{"formula": "B4C", "sg": "Cm", "case": "iodine dopant on a carbon site, at the 2a Wyckoff position with 4 B nearest neighbours, average distance 1.56 Å", "xc": "DD-RSH-CAM", "remark": "this charge state isn't settled", "closest iodine–boron distance, charge state -3 [angstrom]": 2.06, "off-center displacement of I (charge state -3) [angstrom]": 0.58}